Crystal & Symmetry & System & Theory & Energy of cleavage [J/m^2] \\
\hline
Sn2S3Se & Cm & sheet, 1 layer & PBE+D3(BJ) & 0.33 \\
monoclinic chromium(III) chloride & - & 2D slab, 2 layers thick & rev-vdW-DF2 & 0.22 \\
SbGaSe₂Te & R3m, #160 & 2D slab, 1L & PBE+D3(BJ) & 0.48 \\
SnSSe & P63mc & sheet, 2 layers & LDA & 0.20 \\
BiSb₅Te₉ & Cm, #8 & 2D slab, 1L & PET-MAD-S 1.6+D3(BJ) (machine-learned potential) & 0.35 \\
tin monoxide (SnO) & Pmn2₁, #31 & 2D slab, 2 layers thick & optB88-vdW & 0.31 \\
CrBr3 & R-3 & sheet, 1 layer & LDA & 0.15 \\
ordered HfS₁.₅Se₀.₅ & Cm, #8 & 2D slab, 1L & PBEsol+D3(BJ) & 0.64 \\
germanium disulfide (GeS₂) & P4₂/nmc, #137 & 2D slab, 4 layers thick & PET-OMat-S+D3(BJ) (machine-learned potential) & 0.34 \\
ordered W₀.₅Mo₀.₅S₂ & Cm, #8 & 2D slab, 1L & PET-OMAD-S+D3(BJ) (machine-learned potential) & 0.90 \\
MoReS2Se2 & Cm & sheet, 1 layer & PBE+D3(BJ) & 0.60 \\
tungsten sulfoselenide (WSeS) & C2/m, #12 & 2D slab, 2 layers thick & rev-vdW-DF2 & 0.38 \\